DFT results

| formula | functional | remark | result |
|---|---|---|---|
| amorphous C₈₁H₁₉ (density 2.298 g/cm³) | r2SCAN+rVV10 | a learned potential made the glass | harmonic heat capacity (500 K) 1.40 J/(g K); harmonic heat capacity (600 K) 1.60 J/(g K) |
| amorphous 39.8In₂O₃·43.8ZnO·16.4Ga₂O₃ | r2SCAN with HSE06's shift | a learned potential made the glass | refractive index at 633 nm 2.091 |